Computed values

BeZnS$_2$ (P-4m2, tetragonal)
functional: GW (G₀W₀@HSE06)
calculated maximum gap around the Fermi energy: 4.498 eV
calculated energy gap between occupied and unoccupied states: 4.498 eV

Mg$_3$TiRh$_4$ (R-3m, rhombohedral), (11-20) surface plane, 4.3 Å film
functional: r²SCAN
mean nearest-neighbour (NN) spacing: 2.536 angstrom
slab thickness d between the centres of the outermost atoms: 2.865 angstrom
closest atom–atom distance: 2.407 angstrom

Pt$_5$Au (P4/mmm, tetragonal), (110) surface plane, 9.9 Å film
functional: r2SCAN+SOC
remark: doubtful
average DOS within approximately ±0.2 eV of the Fermi level: 1.286 states/eV per atom

Ca$_8$Sb$_5$Te (I-4, tetragonal), Pb substituting for Sb (site 1 of 2), 1 in 10
functional: GGA-PBEsol
remark: doubtful: the average over energy may be far from the value at the Fermi level itself, and can even change the other way
average DOS within approximately ±0.4 eV of the Fermi level: 0.355 states/eV per atom

Rb$_2$TiSb$_2$ (Ibam, orthorhombic)
functional: PET-OMat-S (machine-learned potential)
Hill-averaged shear modulus G$_H$: 5.92 GPa
Young's modulus (Voigt–Reuss–Hill average): 15.77 GPa
Poisson's ratio (Voigt–Reuss–Hill average): 0.331
polycrystalline P-wave velocity: 2.522 km/s
transverse wave speed c$_T$ in a polycrystalline solid: 1.267 km/s
Debye temperature Θ$_D$ from the average sound velocity: 122.1 K

MoRh$_3$Zn$_2$ (P4/mmm, tetragonal), (110) surface plane, 6.0 Å film
functional: r²SCAN
mean nearest-neighbour (NN) spacing: 2.577 angstrom
slab thickness d between the centres of the outermost atoms: 4.293 angstrom
closest atom–atom distance: 2.550 angstrom

Cs$_6$AlSb$_3$ (P2$_1$/m, monoclinic), (010) surface plane, 6.4 Å film
functional: GGA-PBEsol
IP: 1.81 eV

Ti$_4$NbAl$_5$ (Cm, monoclinic), Cd substituting for Al (next to 6 Al, 2 Nb and 4 Ti), 1 in 15
functional: HISS
average DOS within approximately ±0.4 eV of the Fermi level: 0.487 states/eV per atom

MgHf$_2$Ir$_3$ (P4/mmm, tetragonal), (101) surface plane, 15.0 Å film
functional: HSEsol
work function φ: 3.54 eV

rock-salt ruthenium monohydride, (110) surface plane, 11.2 Å film
functional: HSE
remark: doubtful: it includes the strain energy of another functional's geometry
surface energy: 2.49 J m-2

InSb$_4$Te$_7$ (P-3m1, trigonal), neutral In-on-Sb antisite (site 1 of 2), 36-atom cell
functional: DFT-LDA
average DOS within approximately ±0.4 eV of the Fermi level: 0.248 states/eV per atom

GeSi$_4$C$_4$Sn (I-4, tetragonal), Ga substituting for Ge, 1 in 4
functional: PBEsol+D3(BJ)
remark: doubtful: the moment doesn't fit the electron count, so bands are partly filled on this k-mesh
net spin magnetization integrated over the cell: 0.816 μ_B
maximum local spin moment: 0.085 μ_B